Computed values

DFT-r2SCAN gives the (101) surface of DyCuOSe (P4/nmm) (3.5 Å film) (remark: not the ground state; doubtful: the cell isn't fully relaxed) an electronic DOS in a window of about ±0.2 eV centered on the Fermi energy of 0.750 states/eV per atom, a spin polarization P close to the Fermi level of -87.88 % and a largest atomic spin magnetic moment of 4.738 μB.

DFT-PBEsol predicts that a (11-20)-oriented Bi1 P1 Sc2 surface (P63/mmc, No. 194) (7.6 Å film) has an electronic DOS in a window of about ±0.2 eV centered on the Fermi energy of 0.691 states/eV per atom.

HISS predicts that the (100) face of Sr-Ag-Zn-In compound SrAgZn2In (Imm2, No. 44) (8.7 Å film) has an electronic DOS in a window of about ±0.2 eV centered on the Fermi energy of 0.423 states/eV per atom.

r²SCAN+D3(BJ)-ATM predicts that the (11-20) face of Ag-Cu-Al compound Ag2Cu4Al (R3m, No. 160) (6.8 Å film) (remark: doubtful) has an electronic DOS in a window of about ±0.2 eV centered on the Fermi energy of 0.185 states/eV per atom.

DFT-PBEsol gives the (110) face of Ce2Si7 (cerium silicide) (Cmmm, No. 65) (11.4 Å film) (remark: doubtful: the average over energy may be far from the value at the Fermi level itself, and can even change the other way) an electronic DOS in a window of about ±0.2 eV centered on the Fermi energy of 0.920 states/eV per atom.

DFT (LDA) predicts that the (100) face of Mg-Rh-Ni compound Mg4RhNi (I422, No. 97) (12.4 Å film) (remark: doubtful) has an electronic DOS in a window of about ±0.2 eV centered on the Fermi energy of 0.430 states/eV per atom.

DFT-PBEsol predicts that the (100) surface of Ta4AlSi (I422) (12.4 Å film) has an electronic DOS in a window of about ±0.2 eV centered on the Fermi energy of 0.755 states/eV per atom.

HSE12s gives a 2D slab of V2MoS6 (vanadium molybdenum sulfide) (C2/m, No. 12) (2 layers) (remark: doubtful) an electronic DOS in a window of about ±0.2 eV centered on the Fermi energy of 0.210 states/eV per atom.

MS-PBEl gives the (110) face of Sc-Pd compound ScPd (Cmcm, No. 63) (9.4 Å film) an electronic DOS in a window of about ±0.2 eV centered on the Fermi energy of 0.804 states/eV per atom.

DFT-HSE06 gives the (101) face of Ti-Mo-Ru compound Ti5MoRu4 (P4/mmm, No. 123) (12.0 Å film) an electronic DOS in a window of about ±0.2 eV centered on the Fermi energy of 0.324 states/eV per atom.

mBEEF gives the (0001) surface of Ca2Pd6Si (R-3m) (15.1 Å film) an electronic DOS in a window of about ±0.2 eV centered on the Fermi energy of 0.331 states/eV per atom.

vdW-DF3-opt2 predicts that a (11-20)-oriented aluminum diboride surface (P6/mmm, No. 191) (6.0 Å film) has an electronic DOS in a window of about ±0.2 eV centered on the Fermi energy of 0.243 states/eV per atom.

HISS gives the (100) face of VNbO4 (vanadium niobium oxide) (Cmm2, No. 35) (9.9 Å film) an electronic DOS in a window of about ±0.2 eV centered on the Fermi energy of 0.096 states/eV per atom, a spin polarization P close to the Fermi level of 31.00 % and a largest atomic spin magnetic moment of 1.658 μB.

DFT-PBEsol predicts that a (110)-oriented CsCl-type HfRu surface (4.5 Å film) has an electronic DOS in a window of about ±0.2 eV centered on the Fermi energy of 0.660 states/eV per atom.

TM gives the (10-10) surface of LaIrAl (P-62m) (6.1 Å film) an electronic DOS in a window of about ±0.2 eV centered on the Fermi energy of 0.571 states/eV per atom.

DFT-HSE06 predicts that the (100) face of Pd5Au2Sb (palladium gold antimonide) (I4/mmm, No. 139) (6.1 Å film) has an electronic DOS in a window of about ±0.2 eV centered on the Fermi energy of 0.317 states/eV per atom.

DFT-HSE06 predicts that Ag3Te (silver telluride) (P63/mmc, No. 194) has an electronic DOS in a window of about ±0.2 eV centered on the Fermi energy of 0.118 states/eV per atom.

DFT-PBEsol gives Hf2Zr3Rh3 (Immm) an electronic DOS in a window of about ±0.2 eV centered on the Fermi energy of 0.920 states/eV per atom.

DFT-HSE06 predicts that the (10-10) face of Zr-Pt-Cu-Al compound Zr3PtCu2Al3 (P-62m, No. 189) (11.4 Å film) has an electronic DOS in a window of about ±0.2 eV centered on the Fermi energy of 0.356 states/eV per atom.

DFT-r2SCAN gives the (100) face of Y-Co-Zn compound Y2Co2Zn (Immm, No. 71) (4.0 Å film) an electronic DOS in a window of about ±0.2 eV centered on the Fermi energy of 0.840 states/eV per atom.

PBEsol+SOC gives the (100) surface of Fe2Pd8Ag (C2/m) (6.6 Å film) an electronic DOS in a window of about ±0.2 eV centered on the Fermi energy of 0.768 states/eV per atom, a largest atomic spin magnetic moment of 3.348 μB and a maximum magnitude of the site-projected orbital moment of 0.082 μB.

r²SCAN+SOC gives the (100) face of Ce-Rh-Sn compound CeRh2Sn2 (P4/nmm, No. 129) (4.4 Å film) an electronic DOS in a window of about ±0.2 eV centered on the Fermi energy of 0.808 states/eV per atom, a largest atomic spin magnetic moment of 0.518 μB and a maximum magnitude of the site-projected orbital moment of 0.179 μB.

r²SCAN+SOC gives C1 Hf2 N2 Zr1 (Immm, No. 71) an electronic DOS in a window of about ±0.2 eV centered on the Fermi energy of 0.261 states/eV per atom.

DFT (LDA) predicts that a (001)-oriented As1 Ge1 Y2 surface (Cmcm, No. 63) (7.9 Å film) has an electronic DOS in a window of about ±0.2 eV centered on the Fermi energy of 0.524 states/eV per atom.